DFT results

Q: What does r²SCAN give for H hopping between interstitial positions in hexagonal hafnium (P6₃/mmc) (at the highest-energy saddle point for 3D diffusion, H coordinated by 3 Hf)?
A: The shortest H-Hf interatomic distance is 1.89 angstrom, the distance between the H atom and the closest Hf site of the perfect lattice is 1.78 angstrom and the H jump distance is 1.96 angstrom.

Q: What does r²SCAN give for H trapped at a vacancy of Hf in HfC (Fm-3m) (H next to 5 Hf, host C displaced off the lattice sites)?
A: The shortest H-Hf interatomic distance is 2.16 angstrom, the d(H–V_C) with the vacancy at the nearest ideal C site is 0.26 angstrom and the distance from H to the nearest Hf vacancy is 2.6 angstrom.

Task: estimate the r²SCAN result for H trapped at a vacancy of N in HfN (Fm-3m) (H next to 6 Hf).
Answer: shortest H-Hf interatomic distance 2.23 angstrom and d(H–V_N) with the vacancy at the nearest ideal N site 0.00 angstrom